DFT results

Crystal; Space group; Case; Method; Remark; Result
LiLu4FeO8; Cmmm, No. 65; -; PBE+U; -; volume 11.2 Å³ per atom
WMoO6; P21/m, No. 11; +3% (001) biaxial strain; PBE0@PBE; -; theoretical band gap 3.90 eV
WSe3 (tungsten triselenide); P4/ncc, No. 130; -; GFN1-xTB (tight binding); doubtful: it relaxed to a cell whose proportions differ from the given one's by over 8%; electron effective mass 0.67 electron masses
ScInN2; R-3m, No. 166; -; DFT (LDA); -; hole mass (harmonic mean over directions) 0.406 m_e
BaSrZr2O6; Amm2, No. 38; uniaxial strain ε = +1.5% along [010]; DFT (PBEsol); -; volume 14.5 Å³ per atom
In3GaSe4; P3m1; +2% uniaxial strain along [11-20]; PBE+D3; doubtful: the gap is so narrow that the bands may be inverted; electron effective mass 0.06 electron masses
InGaSeTe; R3m, No. 160; +1% (0001) biaxial strain; B3LYP; doubtful: the step to a band edge, which was taken from another method's bands, may not hold here; theoretical smallest direct gap 0.372 eV
Cs2CuSbF6; P4/mmm, No. 123; -; DFT (PBEsol); -; formation energy -2.17 eV per atom
alpha-cesium lead bromide; -; biaxially strained by +2% in the (111) plane, cell otherwise fixed; hybrid DFT (HSE06); -; theoretical smallest direct gap 2.429 eV
Li2NiAs2; Cmcm; -; PET-OMat-S (machine-learned potential); -; bulk modulus 49 GPa
VHfCN; R3m, No. 160; -; DFT (PBEsol); -; "lattice constant a 3.076 Å; lattice constant c 14.93 Å; density 10.40 g/cm³; mean distance to the nearest neighbour 2.136 Å; shortest distance from Hf to its first shell of neighbours 2.215 Å; longest distance from Hf to its first shell of neighbours 2.226 Å"
GaIn2BN4; Cm, No. 8; at 6 GPa; DFT (PBE); -; "lattice constant a 11.85 Å; lattice constant b 3.242 Å; lattice constant c 5.500 Å; density 6.412 g/cm³; mean distance to the nearest neighbour 1.793 Å; shortest distance from N to its first shell of neighbours 1.499 Å"